First-principles data

Q: What does HSE06 give for ordered Ga0.75Al0.25P (R3m)?
A: The computed lowest direct band-gap energy E_dir is 2.664 eV.

Q: What does HSE06+D3(BJ) give for H2InCl5 (P1) (in the H2GaCl5 lattice)?
A: The computed lowest direct band-gap energy E_dir is 4.941 eV.

Q: What does HSE06 give for Al3P2As (I-4m2) (under biaxial strain of +0.5% in the (001) plane)?
A: The computed lowest direct band-gap energy E_dir is 2.588 eV, the total energy per atom referenced to zero strain is 0.411 meV per atom and the mean biaxial stress (tension positive) is 0.655 GPa.

Task: estimate the HSE06 result for Ba2RuH6 (Fm-3m).
Answer: computed lowest direct band-gap energy E_dir 3.425 eV